compound	symmetry	case	theory	remark	result
NiCoIr2	I-4m2, tetragonal	-	HSE06	doubtful: a missing or small moment may come from starting with too little spin, or none	lowest optical phonon at the zone centre (negative if imaginary) 154.2 cm⁻¹
Pb5Sn2Si	P3m1, trigonal	-	PET-OMat-S (machine-learned potential)	-	lowest optical phonon at the zone centre (negative if imaginary) 11.15 cm⁻¹
CdBaO2	R-3m, rhombohedral	-	LDA	-	lowest optical phonon at the zone centre (negative if imaginary) 77.17 cm⁻¹
beta-InSe	P63/mmc	-0.5% uniaxial strain along [11-20]	LDA	-	lowest optical phonon at the zone centre (negative if imaginary) 15.09 cm⁻¹
ordered In0.25Al0.75P	P3m1, trigonal	-	PBEsol	-	lowest optical phonon at the zone centre (negative if imaginary) 56.26 cm⁻¹; mean lattice thermal conductivity at 300 K 31.30 W/(m K); lattice thermal conductivity across the c axis at 300 K 38.95 W/(m K); lattice thermal conductivity along the c axis at 300 K 15.99 W/(m K); mean lattice thermal conductivity at 300 K with a single isotope of each element 31.34 W/(m K)
InLuO3	P2_1/m, monoclinic	in the LuYO3 lattice	r²SCAN	-	lowest optical phonon at the zone centre (negative if imaginary) 85.67 cm⁻¹; mean electronic relative permittivity 3.855; long-wavelength refractive index (mean over directions) 1.963
Zn2Cu2CaB	P4/mmm, tetragonal	-	HISS	-	lowest optical phonon at the zone centre (negative if imaginary) -93.67 cm⁻¹
Ru3Nb	P6_3/mmc, hexagonal	in the VRu3 lattice	PBEsol	-	lowest optical phonon at the zone centre (negative if imaginary) 75.97 cm⁻¹
ordered Sr0.5Ca0.5O2	C2, monoclinic	(001)-plane biaxial strain: +3%, cell clamped out of plane	PBEsol	-	lowest optical phonon at the zone centre (negative if imaginary) 123.3 cm⁻¹
Cu2LuLaO2Se2	P4mm, tetragonal	-1% (100) biaxial strain	r²SCAN	-	lowest optical phonon at the zone centre (negative if imaginary) 50.12 cm⁻¹; mean electronic relative permittivity 7.338; long-wavelength refractive index (mean over directions) 2.709
CaSrNCl	P6_3mc, hexagonal	-	r²SCAN	-	lowest optical phonon at the zone centre (negative if imaginary) 50.82 cm⁻¹; mean electronic relative permittivity 4.290; long-wavelength refractive index (mean over directions) 2.071; birefringence (extraordinary less ordinary index) -0.093
NbCuO3	C2/m, monoclinic	+0.8% (001) biaxial strain	PBEsol	-	lowest optical phonon at the zone centre (negative if imaginary) 35.70 cm⁻¹